| Crystal | Symmetry | System | Method | Remark | Result |
|---|---|---|---|---|---|
| a-Al2O3 (7.2 OH/nm²) | - | N,N-dimethylaniline adsorbed, 1.11 nm² cell, gas at 10 Pa | transition-state theory on HSE06-D3(BJ)//r2SCAN+rVV10 | not checked against measurements; one patch of a glass that a learned potential made; the slab has a lower form | log10 of the equilibrium fractional coverage by the intact molecule, ignoring reactions (250 °C) -2.6 |
| V_Si near the interface of Si0.5Ge0.5 grown pseudomorphically on Si(001) | - | 4.9 Å into the Si0.5Ge0.5 from interface 1, at a site bonded to 2 Ge + 2 Si | HISS | one site in one model; the same calculation in HSE06 missed its lab check | effective correlation energy U (charge -1) 0.33 eV |
| NH2/OH/NH-terminated amorphous Si2N2O (1.7, 3.4 and 3.4 groups/nm², respectively) | - | reaction O-H* + BCl3 → O-BCl2* + HCl, 1.18 nm² cell, gas at 10 Pa | transition-state theory on ωB97M-V//r2SCAN+rVV10 | r2SCAN+rVV10 missed its lab check on sticking probabilities; a lower path may exist; a proton moves first, over the path's highest saddle; includes a surface proton's move; its edge-sharing tetrahedra may be unusually reactive; one patch of a glass that a learned potential made; the adsorbed by-product has given its proton to another atom; the slab has a lower form | log10 of the net rate per site in s⁻¹, ignoring competing reactions (150 °C) 4.4; log10 of the net rate per site in s⁻¹, ignoring competing reactions (250 °C) 4.3; log10 of the net rate per site in s⁻¹, ignoring competing reactions (350 °C) 4.3; log10 of the net rate per site in s⁻¹, ignoring competing reactions (450 °C) 4.2 |
| ZnInGaO4 | R3m | Pt on In's site, ordered model, charge +1, no free-carrier scattering, 1e20 defects/cm³ | PBEsol (partly with r2SCAN force constants) + T-matrix and Boltzmann transport | the same calculation in r2SCAN missed its lab check on dopants that give free carriers; the defect's scattering is probably a little low; the real, disordered material conducts heat much less well | mean phonon-defect scattering rate (0.5 THz) 0.017 ns⁻¹; mean phonon-defect scattering rate (1 THz) 0.24 ns⁻¹; mean phonon-defect scattering rate (1.5 THz) 1.2 ns⁻¹; mean phonon-defect scattering rate (2 THz) 4.7 ns⁻¹; mean phonon-defect scattering rate (3 THz) 25 ns⁻¹; mean phonon-defect scattering rate (4 THz) 39 ns⁻¹ |
| hydroxylated α-cristobalite SiO2(101) (single silanols, 4.9 OH/nm²) | - | Zr atom (in Cl3H2HfO3Zr; bonded to 2 O and 3 Cl) of the adsorbed product of the step Hf-O-H* + ZrCl4 → Hf-O-ZrCl3* + HCl (earlier: HfCl4 binds at O-H and loses Cl as HCl, then H2O replaces the grafted group's Cl with OH, releasing HCl (three times)), coverage 0.61 per nm² | PBEsol ΔSCF on r2SCAN+rVV10 geometries | not checked against measurements; the product may have lower forms; less sure for a transition metal in a compound | core-level Zr 3d5/2 binding-energy shift (relative to Zr bonded to 4 Cl in gaseous ZrCl4) -1.16 eV |
| otherwise H-saturated Si(110) surface | - | band of the Si-H stretch of SiH bonded to three Si (4 modes per cell) at the reacting site after the step SiHCl3(g) → SiCl3* + H* (at two bonded surface atoms (bare Si and bare Si)), 1.3 nm² cell | PBEsol | the product may have lower forms | harmonic wavenumber (intensity-weighted mean) 2103 cm-1 |
| clean CoSi2(111) surface with Si–Co–Si trilayer termination | - | C atom (in C8H21N2Si; bonded to 3 C and N; C-C 1.52 to 1.53 Å, C-N 1.52 Å) of reacted SiH2(NHtBu)2 (split into C8H21N2Si (on Co and Si) and H (on Co and Si)), coverage 0.91 per nm² | r2SCAN+rVV10 | other products may be lower | height above the adsorbate-free surface's top heavy atom 3.2 Å |
| dissociative ionization of gas-phase WFCl2 by electron impact to give WCl2⁺ + F + 2e⁻ | - | - | ωB97M-V//ωB97X-D3(BJ) | not checked against measurements | thermochemical threshold energy at 0 K 13.79 eV |
| the gas-phase dissociative electron attachment e⁻ + ScCl2(OEt) → ScCl2⁻ + OEt | - | - | ωB97M-V//ωB97X-D3(BJ) | not checked against measurements; unsure, as CCSD(T) disagrees; a structure keeps a stray imaginary mode | thermochemical threshold energy at 0 K 3.39 eV |
| gas-phase silylation reaction Co(CH2CHCH2)(CO)3 + Si2H6 → Co(SiH3)(CO)3 + SiH3CH2CHCH2 | - | - | PBE0-D3(BJ)//ωB97X-D3(BJ) | not checked against measurements | reaction enthalpy at 298 K 35.1 kJ/mol |
| fourth transition state in the aqueous cleavage of the Si-O bond of Si(OSiH3)F2-OSiH3 (a cluster model of SiO2) by H2PO4⁻ | - | 3 further explicit waters, etchant at 1 mol/L, associative path; at this point: H transfer | ωB97M-V/SMD//B3LYP-D4 | - | Si-O Wiberg bond order (bond to the leaving group) 0.38; intrinsic atomic orbital charge on the central Si 1.89 e; intrinsic atomic orbital charge on the leaving O -0.84 e |
| isolated system of one neutral ruthenium atom and one neutral indium atom | - | lowest electronic state found, relative to the separate atoms | scalar-relativistic CCSD(T) | not checked against measurements | interaction energy (0.9 Å apart) 364.6 eV; interaction energy (1 Å apart) 233.7 eV; interaction energy (1.1 Å apart) 152.9 eV; interaction energy (1.2 Å apart) 100.5 eV; interaction energy (1.3 Å apart) 65.93 eV; interaction energy (1.8 Å apart) 6.043 eV |
| otherwise H-covered 4H-SiC(000-1) with bilayer steps | - | reaction SiH3Cl(g) → SiH3* + Cl* (dissociative adsorption; SiH3 goes to the C atom and Cl to the Si atom) at an atom of a step's edge and a top atom bonded to it (bare Si and bare C), 2.62 nm² cell | r2SCAN+rVV10 | not checked against measurements | adsorption energy before reaction (negative if bound) -0.39 eV; reaction energy (from the separated reactants to the product) -3.33 eV |
| GaAs (F-43m) with Si on 1.56% of the Ga sites (3.4×10²⁰ cm⁻³) | - | periodic array of neutral dopants, at the undoped r2SCAN lattice, no spin-orbit coupling | LAK on r2SCAN geometries | not checked against measurements | shift on doping of the lowest level into which the conduction band edge splits -0.082 eV; spectral weight of the lowest level into which the conduction band edge splits 86 %; shift on doping of the second-lowest level into which the conduction band edge splits 0.164 eV; spectral weight of the second-lowest level into which the conduction band edge splits 12 % |
| F-doped amorphous In-Zn-O (one F_O, In:Zn = 1:1) | - | at an O site originally bonded to Zn at 1.95 Å, In at 2.05 Å, In at 2.11 Å | DD-PBE0 | a learned potential made the glass; not checked against measurements; one site in one model; the ion has left its site, so it's more like an interstitial near a neutral vacancy | transition level below conduction band (+1/-1) -0.62 eV |
| gas-phase protolysis Rh(Me-amd)(CO)2 + HCOOH → Rh(HCOO)(CO)2 + HMe-amd | - | HMe-amd: N,N'-dimethylacetamidine, Me-amd: N,N'-dimethylacetamidinate | transition-state theory with Eckart tunneling on ωB97M-V//ωB97X-D3(BJ) | this method missed its lab check on rates; overstated, as the saddle lies below the reactants | log10 of the rate constant in cm³ molecule⁻¹ s⁻¹ (100 °C, high-pressure limit) -16.3; log10 of the rate constant in cm³ molecule⁻¹ s⁻¹ (200 °C, high-pressure limit) -16.2; log10 of the rate constant in cm³ molecule⁻¹ s⁻¹ (300 °C, high-pressure limit) -16.1; log10 of the rate constant in cm³ molecule⁻¹ s⁻¹ (400 °C, high-pressure limit) -16.0 |
| gaseous HfCl2(NH2)2 | - | name: diamidodichlorohafnium | binary-encounter-Bethe (BEB) theory on Hartree-Fock orbitals with an ωB97M-V threshold | not checked against measurements; Hartree-Fock's electronic state may differ from DFT's | electron-impact ionization rate coefficient (Maxwellian electrons, kT = 2 eV) 2.8e-16 m³/s; electron-impact ionization rate coefficient (Maxwellian electrons, kT = 3 eV) 2.6e-15 m³/s; electron-impact ionization rate coefficient (Maxwellian electrons, kT = 5 eV) 1.9e-14 m³/s; electron-impact ionization rate coefficient (Maxwellian electrons, kT = 10 eV) 1e-13 m³/s |
| NiAl | Pm-3m | nickel–aluminum divacancy | PBEsol | the same calculation in r2SCAN missed its lab check on diffusion in compounds; its lowest form is 2 × Ni vacancy plus Ni on Al's site; a lower path may exist | migration barrier 1.53 eV; activation energy of diffusion, formation plus migration (stoichiometric crystal at 300 °C) 3.34 eV; migration barrier counted from the lowest metastable state on its path 1.43 eV; saddle-point energy relative to the unreconstructed defect 0.82 eV |
| gaseous Cd(OH)⁺ | - | singlet, cation of: hydroxocadmium | ωB97X-D3(BJ) | - | Hirshfeld charge on the Cd atom 1.14 e; Hirshfeld charge on the hydroxo ligand -0.14 e |
| Rh(acac) adsorbed on Al/Rh-terminated RhAl(110) | - | acac: acetylacetonate | optB88-vdW//rev-vdW-DF2 | the same calculation in rev-vdW-DF2 missed its lab check | formation energy (against Rh(s), CH4(g), H2O(g) and H2(g)) 4.47 eV |
| gas-phase dissociative electron attachment e⁻ + Rh(C5Me5) → Rh⁻ + C5Me5 | - | - | r2SCAN-D4//ωB97X-D3(BJ) | not checked against measurements; an atom's spin-orbit lowering may be too small | thermochemical threshold energy at 0 K 1.89 eV |
| L12 ZrRh3 | - | r2SCAN structure | r2SCAN | - | ballistic conductance per area (across the (001) plane) 0.987 ×10¹⁵ S/m²; ballistic conductance per area (across the (110) plane) 1.01 ×10¹⁵ S/m²; ballistic conductance per area (across the (111) plane) 1.05 ×10¹⁵ S/m² |
| H-covered AlN(0001)-(2×2) surface with N adatoms | - | reaction NH2(g) + H* → NH3(g) (abstraction by a radical) at a surface N adatom, 1.00 nm² cell | HSE06-D3(BJ)//r2SCAN+rVV10 | r2SCAN+rVV10 missed its lab check on barriers; no saddle was found; the barrier may be largely the molecule's release from another site; the surface has already gained unpaired spins | activation barrier (from the adsorbed state) 2.25 eV |
| Ta2V3Si | P6_3/mmc | r2SCAN structure | HSE06 + Boltzmann transport with a constant mean free path | not checked against measurements | transverse orbital magnetoresistance Δρ/ρ (averaged over three axes, with field times mean free path at 100 T nm) 2.1 %; transverse orbital magnetoresistance Δρ/ρ (averaged over three axes, with field times mean free path at 1000 T nm) 44 %; longitudinal orbital magnetoresistance Δρ/ρ (averaged over three axes, with field times mean free path at 100 T nm) 0.88 %; longitudinal orbital magnetoresistance Δρ/ρ (averaged over three axes, with field times mean free path at 1000 T nm) 19 % |
| fourth intermediate in the aqueous cleavage of the Si-N bond of Si(NH2)2F-NHSiH3 (a cluster model of silicon nitride) by acetic acid | - | 3 further explicit waters, etchant at 1 mol/L, associative path; at this point: adduct | ωB97M-V/SMD//B3LYP-D4 | - | Si-N Wiberg bond order (bond to the leaving group) 0.63; intrinsic atomic orbital charge on the central Si 1.79 e; intrinsic atomic orbital charge on the leaving N -1.17 e |
| zinc-blende GaP | F-43m | O_P–Zn_Ga complex, net spin 0 μB at charge 0 and 1 μB at charge -1 | HISS | one charge is never the lowest (negative U) | mass-weighted displacement ΔQ between the charge states (0/-1) 7.74 amu^½ Å; largest displacement of an atom between the charge states (0/-1) 0.79 Å |
| the reaction CHNH* → CNH* + H* on Mo/N-terminated β-Mo2N(001) | - | - | harmonic transition-state theory on rev-vdW-DF2 | this method missed its lab check on barriers | log10 of the forward rate constant in s⁻¹ (200 °C) 8.2; log10 of the forward rate constant in s⁻¹ (300 °C) 9.1; log10 of the forward rate constant in s⁻¹ (400 °C) 9.7 |
| clean TiN(100) surface | - | ordered monolayer of the alkyne C14H26 (R-C≡CH → RCC* + ½ H2, R = dodecyl) | rev-vdW-DF2 | this kind of calculation missed its lab check | packing density with the lowest energy per molecule (out of 3.2, 3.74 and 4.48) 3.20 molecules/nm² |
| O(2×2)/Ru(0001) surface with hcp-site O at 1/4 ML coverage | - | Cl atom (bonded to Ta, and to 2 Ru of the surface) of intact adsorbed TaCl5, coverage 0.99 per nm² | RPBE ΔSCF on r2SCAN+rVV10 geometries | its lab check passed, but had no case like this | core-level Cl 2p3/2 binding energy (from the Fermi level, calibrated to one measured line) 198.89 eV |
| gaseous SiF(OMe)2 | - | name: fluorodimethoxosilicon | ωB97X-D3(BJ) | - | zero-point energy 2.410 eV |
| Zr5Sn3Se | P6_3/mcm | r2SCAN structure | r2SCAN | - | product ρλ of resistivity and mean free path (constant mean free path, along a) 47.5 ×10⁻¹⁶ Ω m²; product ρλ of resistivity and mean free path (constant mean free path, along c) 22.2 ×10⁻¹⁶ Ω m²; product ρλ of resistivity and mean free path (constant mean free path, from the conductivity's mean over directions) 34.4 ×10⁻¹⁶ Ω m² |
| gaseous SnF2Br2⁺ | - | doublet, cation of: dibromodifluorotin | ωB97X-D3(BJ) | - | Hirshfeld charge on the Sn atom 0.88 e; Hirshfeld charge on each F atom -0.19 e; Hirshfeld charge on each Br atom 0.25 e; Hirshfeld spin population on the Sn atom 0.01; Hirshfeld spin population on each F atom 0.00; Hirshfeld spin population on each Br atom 0.50 |